DFT results

| crystal | space group | system | method | remark | result | observed |
|---|---|---|---|---|---|---|
| Zr4O4TeS3 | Cm | - | rev-vdW-DF2 | - | enthalpy of mixing ΔH$_{mix}$ from the P63mc end members ZrOTe and ZrOS 25.14 meV per atom | - |
| intermetallic TiPt$_2$Al$_4$(0001) surface | R$\bar{3}$m, #166 | thickness t = 13.8 Å | r²SCAN | - | electronic DOS in a window of about ±0.2 eV centered on the Fermi energy 0.286 states/eV per atom; near-E$_F$ spin polarization 23.13 %; maximum local spin moment 0.668 μB | - |
| titanium silicide (Ti$_3$Si) | Cmcm, #63 | substitutional Bi on the Si site (BiSi), substitution level 1/8 | r2SCAN+rVV10 | doubtful: the cells may differ in a second way, such as a distortion that only some of them made, so their differences needn't come from the stated change | electronic DOS in a window of about ±0.4 eV centered on the Fermi energy 0.941 states/eV per atom | - |
| alpha-OsP4 | P21/c | Ru substituting for Os, 1 in 6 | optB86b-vdW | - | calculated maximum gap around the Fermi energy 0.703 eV; calculated energy of the lowest unoccupied state relative to the highest occupied state 0.703 eV | undoped OsP4 (r, CdP4 type, P21/c): band gap 0.4 eV (powder, 300 to 500 K, thermal gap, twice the resistivity activation energy, resistivity vs temperature) |
| Cd2HgTe3 | Cmc21 | (110) surface, 13.8 Å film | rev-vdW-DF2 | - | calculated lowest direct bandgap 0.947 eV | - |
| calcium selenide (Ca$_4$Se$_3$) | R$\bar{3}$m, #166 | (11$\bar{2}$0) slab, thickness t = 10.3 Å | PBEsol | doubtful | electronic DOS in a window of about ±0.2 eV centered on the Fermi energy 0.374 states/eV per atom | - |
| intermetallic CrCo$_5$Ga$_4$(110) surface | P4/mmm, #123 | thickness t = 8.0 Å | r²SCAN | - | electronic DOS in a window of about ±0.2 eV centered on the Fermi energy 0.507 states/eV per atom; near-E$_F$ spin polarization 8.52 %; maximum local spin moment 2.453 μB | - |
| VHf2NbC4 | C2/m | (010) surface, 4.7 Å film | optB88-vdW | - | workfunction 4.12 eV | - |
| Te$_4$O$_9$ | R$\bar{3}$, #148 | substitutional I on the Te site (ITe) (6-fold site), substitution level 1/8 | EV93 | - | total spin moment m$_s$ of the cell 0.994 μB; maximum local spin moment 0.146 μB | - |
| intermetallic V$_2$RhGa | I4/mmm, #139 | - | r2SCAN+SOC | - | electronic DOS in a window of about ±0.4 eV centered on the Fermi energy 0.667 states/eV per atom | - |
| potassium thorium oxide (K$_4$ThO$_4$) | C2/m, #12 | (010) slab, thickness t = 7.5 Å | r2SCAN+D3(BJ) | - | calculated band gap E$_g$ 1.58 eV | - |
| Sn$_5$Ge$_2$Si$_5$ | P1, #1 | substitutional Ga on the Sn site (GaSn) (site 1 of 5), substitution level 1/10 | HSE06 | doubtful: it includes the strain energy of another functional's geometry | substitutional energy -0.16 eV | - |
| intermetallic Sc$_5$Ir$_6$Sn | C2/m, #12 | neutral interstitial B atom (B$_{i}$), vs. pure elements, 24 atoms/cell | MACE-MPA-0 (machine-learned potential) | - | E$_{form}$ 1.50 eV | - |
| BaSrCrNbO$_6$ | F$\bar{4}$3m, #216 | - | r2SCAN-L | not the ground state; doubtful | harmonic mean of the directional hole effective masses 2.804 m_e | - |
| intermetallic In$_2$Cu$_2$Sn(001) surface | C2/c, #15 | thickness t = 5.7 Å | r²SCAN | - | workfunction 4.37 eV | - |
| cubic cerium dioxide | - | neutral interstitial N atom (N$_{i}$), in the oxygen-rich limit, using a cell of 24 atoms | SevenNet-l3i5 (machine-learned potential) | - | E$_{form}$ 5.10 eV | - |
| MgSnSi2O6 | R3 | sheet, 2 layers | LDA | - | electron band mass 1.26 m_e | - |
| A15 triniobium aluminide | - | - | LAK | - | V/N 18.1 Å³/atom | - |
| intermetallic Cu$_5$Al$_2$Ga | Fmmm, #69 | - | PBEsol | - | V/N 12.5 Å³/atom | - |
| intermetallic ZrMnGa$_5$ | P4/mmm, #123 | neutral vacancy on the Mn sublattice (VMn), vs. pure elements, 28 atoms/cell | HSE06 | doubtful: it includes the strain energy of another functional's geometry | E$_{form}$ -0.71 eV | - |
| Mg$_2$CdHgTe$_2$Se$_2$ | P1, #1 | - | PBEsol | - | polycrystalline longitudinal sound velocity 3.406 km s⁻¹; transverse wave speed c$_T$ in a polycrystalline solid 1.602 km s⁻¹; Debye temperature from elastic wave velocities 172.0 K | - |
| Sn$_4$Si$_4$C$_3$Ge$_5$ | P1, #1 | substitutional As on the Ge site (AsGe) (site 1 of 5), substitution level 1/10 | LDA | - | electronic DOS in a window of about ±0.4 eV centered on the Fermi energy 0.155 states/eV per atom | - |
| indium gallium aluminum arsenide (In$_3$Ga$_2$AlAs$_6$) | Pmm2, #25 | substitutional Ge on the Ga site (GeGa), substitution level 1/4 | optB86b-vdW | doubtful: it includes the strain energy of another functional's geometry | substitutional energy 0.97 eV | - |
| cesium aluminum telluride (CsAlTe$_2$) | I4/mcm, #140 | (100) slab, thickness t = 4.5 Å | HSE06 | - | E$_{surf}$ 0.16 J m-2 | - |